Calculated properties

crystal; space group; theory; remark; result
Ge7Si25; P1; DFT (r2SCAN); -; computed energy gap 0.71 eV
Ba2Pd6SnAs; R-3m; DFT (r2SCAN); -; "per-atom electron population of the occupied Sn(5p) states 3.0; band center ε_5p − EF of occupied Sn states -3.05 eV; per-atom electron population of the occupied As(4s) states 1.5; band center ε_4s − EF of occupied As states -12.24 eV; per-atom electron population of the occupied As(4p) states 3.8; band center ε_4p − EF of occupied As states -4.06 eV"
α-CsCl; Pm-3m; r²SCAN+SOC; -; "depth of the split-off band below the valence-band maximum 0.20 eV; VB spin splitting 0.00 meV; VB spin-splitting coefficient α 0.00 eV Å; spin splitting ΔCB 0.00 meV; coefficient α of the linear-in-k spin splitting in the conduction band 0.00 eV Å"
EuTmCuS3; Cmcm; DFT (r2SCAN); elastically unstable; "second-order elastic constant C11 152 GPa; second-order elastic constant C12 41.4 GPa; second-order elastic constant C13 28.1 GPa; second-order elastic constant C22 99.0 GPa; second-order elastic constant C23 34.2 GPa; second-order elastic constant C33 122 GPa"